An O vacancy (charge +1; the missing O was bonded to 2 In and 1 Ga; nearest metals In at 1.9 Å, In at 2.0 Å, Ga at 2.6 Å, Ga at 2.7 Å and In at 3.5 Å) in non-crystalline InGaZnO$_4$ was studied in r²SCAN (remark: not checked against measurements; a learned potential made the glass), where its RMS field spread σ$_B$ of the whole In, Ga and H EPR hyperfine pattern about its center of gravity equals 334.1 mT, its standard deviation of the complete electron paramagnetic resonance line shape from hyperfine coupling to all indium, gallium and hydrogen nuclei but the single largest contributor equals 173.3 mT and its spin delocalization (participation ratio, fraction of the ~170-atom cell) equals 0.052.